Crystal & Method & Remark & Dipole moment [D] \\
\hline
gaseous RhH(NH2)Cl3 & ωB97X-D3(BJ) & a species has a lower, rearranged form & 4.60 \\